Simulation summary

PBEsol on r²SCAN geometries predicts that Zr_Cu at the unstable stacking fault along the 1/6[11-2] slip path on (111) in Cu in Fm-3m, no. 225 (remark: not checked against measurements) has a segregation energy (on the site nearest the fault plane, negative if bound) of -0.141 eV. RPBE on r²SCAN geometries gives Te on Mo's site at the top of the slip by 1/2[1-11] on (110) in Mo in Im-3m (remark: not checked against measurements; the reference site may not be converged) a segregation energy (on the site nearest the fault plane, negative if bound) of -0.972 eV. RPBE on r²SCAN geometries predicts that the nitrogen monovacancy at a (111) CTB (coherent twin boundary) centered on a cation layer in TiN in Fm-3m, no. 225 (remark: not checked against measurements) has a segregation energy (on the site nearest the fault plane, negative if bound) of -0.062 eV. PBEsol on r²SCAN geometries predicts that Al substituting for Zn at an intrinsic stacking fault (ISF) on (111) in ZnSe in F-43m, no. 216 (charge +1) (remark: not checked against measurements) has a segregation energy (on the site nearest the fault plane, negative if bound, from the side of the polar fault on which the guest's energy is lower) of -0.005 eV and a segregation energy (on the lowest site near the fault, negative if bound, from the side of the polar fault on which the guest's energy is lower) of -0.010 eV. r2SCAN predicts that V substituting for Ta at the (0001) stacking fault in TaSi2 in P6222, no. 180 (with a shift of 1/6[2-1-10]) (remark: not checked against measurements) has a segregation energy (on the site nearest the fault plane, negative if bound) of 0.179 eV, a segregation energy (on the lowest site near the fault, negative if bound) of 0.031 eV and a change in the fault energy per 1% of sites (estimated for a dilute random solution) of 0.1 mJ/m². rev-vdW-DF2 predicts that substitutional S at the Co site 0.1 Å below the Co/Si-terminated CoSi(100) surface (S relaxes off the site) (remark: this method missed its lab check on pure metals; metastable, as the impurity lies lower away from the site) has a segregation energy (from the like site 4.3 Å deep, negative if this site is favored) of -4.39 eV. r2SCAN gives W_Ta at the unstable stacking fault along the 1/2[1-11] slip path on (110) in Ta in Im-3m, no. 229 (remark: not checked against measurements) a segregation energy (on the site nearest the fault plane, negative if bound) of 0.219 eV, a segregation energy (on the lowest site near the fault, negative if bound) of -0.002 eV and a change in the fault energy per 1% of sites (estimated for a dilute random solution) of 10.9 mJ/m². PBEsol on r²SCAN geometries predicts that copper on a ruthenium site at a coherent twin boundary (CTB) on (10-11) in Ru in P63/mmc, no. 194 (remark: not checked against measurements) has a segregation energy (on the tighter site in the fault plane, negative if bound) of -0.427 eV. HSE06 on r²SCAN geometries predicts that Sc on Ga's site at the coherent twin boundary on (111) in GaSb in F-43m (a rotation twin, charge 0) (remark: not checked against measurements) has a segregation energy (on the site nearest the fault plane, negative if bound) of -0.053 eV. PBEsol on r²SCAN geometries gives zirconium on a platinum site at a coherent twin boundary (CTB) on (111) in Pt in Fm-3m, no. 225 (remark: not checked against measurements) a segregation energy (on the site nearest the fault plane, negative if bound) of -0.052 eV and a segregation energy (on the lowest site near the fault, negative if bound) of -0.111 eV. PBEsol on r²SCAN geometries predicts that sulfur on the nitrogen site at the (10-10) inversion domain boundary (IDB*) in GaN in P63mc, no. 186 (charge +1) (remark: not checked against measurements) has a segregation energy (on the site nearest the fault plane, negative if bound) of 0.023 eV and a segregation energy (on the lowest site near the fault, negative if bound) of -0.062 eV. RPBE on r²SCAN geometries gives titanium on a tungsten site at a coherent twin boundary (CTB) on (112) in W in Im-3m, no. 229 (remark: not checked against measurements) a segregation energy (on the site nearest the fault plane, negative if bound) of 0.115 eV. HSE06 on r²SCAN geometries (VASP) gives Ge on Si's site at the stacking fault (4,1) on (0001) in SiC in P63mc (4H polytype, Zhdanov numbers counted towards the Si face, charge 0) (remark: not checked against measurements) a segregation energy (on the site nearest the fault plane, negative if bound, from the bulk's hexagonal site) of 0.019 eV and a segregation energy (on the lowest site near the fault, negative if bound, from the bulk's hexagonal site) of 0.001 eV. r2SCAN gives Al_Nb at the unstable stacking fault along the 1/2[1-11] slip path on (110) in Nb in Im-3m, no. 229 (remark: not checked against measurements) a segregation energy (on the site nearest the fault plane, negative if bound) of -0.005 eV and a change in the fault energy per 1% of sites (estimated for a dilute random solution) of 3.7 mJ/m². HSE06 on r²SCAN geometries predicts that Be substituting for Zn at the I2 intrinsic stacking fault on (0001) in ZnO in P63mc, no. 186 (charge 0) (remark: not checked against measurements) has a segregation energy (on the site nearest the fault plane, negative if bound) of 0.036 eV and a segregation energy (on the lowest site near the fault, negative if bound) of 0.000 eV. r²SCAN (VASP) predicts that Be on Ga's site at the coherent twin boundary on (111) in GaP in F-43m (a rotation twin, charge -1) (remark: not checked against measurements; uncertain by about 0.005 eV from the potential step across the fault) has a segregation energy (on the site nearest the fault plane, negative if bound, from the side of the polar fault on which the guest's energy is lower) of 0.032 eV and a segregation energy (on the lowest site near the fault, negative if bound, from the side of the polar fault on which the guest's energy is lower) of 0.001 eV.